formula & space group & system & method & remark & result \\
\hline
orthorhombic ZrNbTi$_2$O$_8$ & C222, #21 & +2.4% biaxial (010) strain at constant perpendicular cell length & LDA & doubtful: the average over energy may be far from the value at the Fermi level itself, and can even change the other way & N(E) within ~0.4 eV of E$_F$ 0.377 states/eV per atom \\
tetragonal LuB$_4$ & P4/mbm, #127 & - & LAK & - & N(E) within ~0.4 eV of E$_F$ 0.098 states/eV per atom \\
hexagonal HfZrW$_2$Si$_2$ & P$\bar{6}$2m, #189 & - & PBEsol & doubtful & N(E) within ~0.4 eV of E$_F$ 0.814 states/eV per atom \\
orthorhombic NbW$_3$O$_8$ & Cmmm, #65 & +4.5% strain along [001], no Poisson relaxation & vdW-DF-cx & doubtful: the cells may differ in a second way, such as a distortion that only some of them made, so their differences needn't come from the stated change & N(E) within ~0.4 eV of E$_F$ 0.414 states/eV per atom \\
HfTi2Ta3N6 & Pmm2 & - & PW91 & - & N(E) within ~0.4 eV of E$_F$ 0.417 states/eV per atom \\
HfSi & Cmmm & started as Cmmm & AM05 & - & N(E) within ~0.4 eV of E$_F$ 0.523 states/eV per atom \\
orthorhombic ReFe$_3$Ge$_8$ & C222, #21 & - & PBEsol & - & N(E) within ~0.4 eV of E$_F$ 0.521 states/eV per atom; degree of spin polarisation around E$_F$ -22.51 %; largest atomic spin magnetic moment 1.545 μ_B \\
rhombohedral Li$_3$Ni$_3$AgO$_8$ & R$\bar{3}$m, #166 & - & PBEsol & - & N(E) within ~0.4 eV of E$_F$ 0.510 states/eV per atom; degree of spin polarisation around E$_F$ 47.24 %; largest atomic spin magnetic moment 0.577 μ_B \\
trigonal Sr$_3$P$_2$As$_4$I$_4$ & P3m1, #156 & - & PBE & - & N(E) within ~0.4 eV of E$_F$ 0.604 states/eV per atom \\
monoclinic Li$_2$Zn$_2$GaSb & Pm, #6 & - & PBE+D3(BJ) & - & N(E) within ~0.4 eV of E$_F$ 0.179 states/eV per atom \\
cubic EuOs$_4$Sb$_{12}$ & Im$\bar{3}$, #204 & - & PBE & doubtful & N(E) within ~0.4 eV of E$_F$ 0.567 states/eV per atom; degree of spin polarisation around E$_F$ 27.66 % \\
orthorhombic TiW$_2$NbO$_8$ & Pmmm, #47 & uniaxial strain ε = +1% along [010] & PBE & - & N(E) within ~0.4 eV of E$_F$ 0.487 states/eV per atom; strain energy per atom 1.578 meV atom⁻¹; tension-positive uniaxial stress 4.715 GPa \\
orthorhombic VWO$_5$ & Pmn2$_1$, #31 & - & WC & - & N(E) within ~0.4 eV of E$_F$ 0.202 states/eV per atom; degree of spin polarisation around E$_F$ 74.98 %; largest atomic spin magnetic moment 0.544 μ_B \\
orthorhombic TaNbO$_4$ & Pmmm, #47 & uniaxial strain ε = +1% along [010] & PBEsol & - & N(E) within ~0.4 eV of E$_F$ 0.419 states/eV per atom; strain energy per atom 1.563 meV atom⁻¹; tension-positive uniaxial stress 4.691 GPa \\
TaC & P3m1 & at 6 GPa & r2SCAN & - & N(E) within ~0.4 eV of E$_F$ 0.367 states/eV per atom \\
orthorhombic NbW$_2$MoSe$_8$ & Pmm2, #25 & uniaxial strain ε = -2.4% along [001] & rev-vdW-DF2 & doubtful: the average over energy may be far from the value at the Fermi level itself, and can even change the other way & N(E) within ~0.4 eV of E$_F$ 0.274 states/eV per atom \\
hexagonal MgCo$_6$Si$_6$ & P6/mmm, #191 & - & PBEsol & - & N(E) within ~0.4 eV of E$_F$ 0.474 states/eV per atom \\
trigonal Bi$_5$SbS$_6$ & P3m1, #156 & - & r²SCAN+rVV10 & - & N(E) within ~0.4 eV of E$_F$ 0.131 states/eV per atom \\
trigonal Sn$_3$C$_2$Ge & P3m1, #156 & -1.2% (0001) biaxial strain & revPBE+D3(BJ) & - & N(E) within ~0.4 eV of E$_F$ 0.177 states/eV per atom; mean in-plane stress σ$_∥$ (positive = tensile) -2.050 GPa \\
orthorhombic Mo$_3$SnTe$_8$ & Pmm2, #25 & [100]–[001] shear strain: +4.5% & rev-vdW-DF2 & - & N(E) within ~0.4 eV of E$_F$ 0.394 states/eV per atom; strain energy per atom 5.420 meV atom⁻¹; shearing stress 1.503 GPa \\
hexagonal W$_6$ZnSiSe$_6$ & P$\bar{6}$, #174 & uniaxial strain ε = +1.5% along [0001] & PBE & - & N(E) within ~0.4 eV of E$_F$ 0.317 states/eV per atom; strain energy per atom 3.337 meV atom⁻¹; tension-positive uniaxial stress 3.816 GPa \\
rhombohedral RuCo$_2$NiSi$_8$ & R3m, #160 & uniaxial strain ε = -2% along [1$\bar{1}$00] & PBE & - & N(E) within ~0.4 eV of E$_F$ 0.324 states/eV per atom; strain energy per atom 2.305 meV atom⁻¹; tension-positive uniaxial stress -2.793 GPa \\
monoclinic TiRuO$_4$ & P2$_1$/c, #14 & at 10 GPa & rSCAN & - & N(E) within ~0.4 eV of E$_F$ 0.398 states/eV per atom; degree of spin polarisation around E$_F$ -68.33 %; largest atomic spin magnetic moment 1.463 μ_B \\
trigonal Ta$_2$Mo$_2$Se$_7$Te & P3m1, #156 & - & PBE+D3(BJ) & - & N(E) within ~0.4 eV of E$_F$ 0.365 states/eV per atom; VRH shear modulus G 31.62 GPa; Young's modulus (Voigt–Reuss–Hill average) 78.99 GPa; C11 163.1 GPa; C12 45.46 GPa; C13 12.36 GPa \\
orthorhombic HfZrSnSiSe$_8$ & Pmmm, #47 & - & PBEsol & - & N(E) within ~0.4 eV of E$_F$ 0.275 states/eV per atom \\
HfTi7N8 & P2/m & - & PBE & - & N(E) within ~0.4 eV of E$_F$ 0.401 states/eV per atom \\
Ti3ReS7Te & P3m1 & on the lattice of Mo3ReS7Te & rVV10 & - & N(E) within ~0.4 eV of E$_F$ 0.491 states/eV per atom \\
monoclinic Be$_2$NiZnAl$_2$ & Pm, #6 & at 12 GPa & PBE & - & N(E) within ~0.4 eV of E$_F$ 0.304 states/eV per atom \\
orthorhombic Cr$_3$Hf$_2$ZrN$_6$ & Amm2, #38 & - & PBEsol & - & N(E) within ~0.4 eV of E$_F$ 0.340 states/eV per atom; degree of spin polarisation around E$_F$ 5.97 %; largest atomic spin magnetic moment 2.549 μ_B \\
In2Al4As4BiP & P3m1 & at 4.5 GPa & LDA & - & N(E) within ~0.4 eV of E$_F$ 0.146 states/eV per atom \\
monoclinic TaNbN$_2$ & P2/m, #10 & - & LAK & - & N(E) within ~0.4 eV of E$_F$ 0.368 states/eV per atom \\
hexagonal Ir$_{11}$Ni & P$\bar{6}$m2, #187 & - & LDA & - & N(E) within ~0.4 eV of E$_F$ 1.299 states/eV per atom \\